Simulation summary

Ru(CH2CHCH2)(CH2CCH2)* on Ru(0001) was studied in rev-vdW-DF2, where its shortest bond between an Ru atom of the adsorbate and an Ru atom of the surface equals 2.35 Å, its nearest surface Ru distance from adsorbate C equals 2.16 Å, its r_max(C–C), adsorbate-internal bonds equals 1.46 Å, its largest Ru-C bond length inside the adsorbate equals 2.10 Å and its r(C–H) within the adsorbate equals 1.15 Å.